First-principles data

PbIn32Sn8S31 (space group R3, no. 146) by HSEsol => calculated VBM–CBM gap 1.47 eV
CdSiI2F4 (space group I-4, no. 82) by HSE06 => calculated VBM–CBM gap 3.71 eV
Pm31CdN31S (space group Cm, no. 8) by HSEsol (remark: 4f levels left out) => calculated VBM–CBM gap 0.81 eV
Li3Mg2NbO6 (space group Fddd, no. 70) by G0W0 with spin-orbit coupling => calculated VBM–CBM gap 6.16 eV